At the rSCAN level, Ga5P3As2 (C2, no. 5) (-2% biaxial strain parallel to (010)) shows a hole conductivity effective mass (directional harmonic mean) of 0.200 m_e. According to PET-OMAD-S (machine-learned potential), WNb5C3N3 (P3m1, no. 156) (-0.75% biaxial strain parallel to (10-10)) has a mean atomic volume of 10.7 Å³ per atom.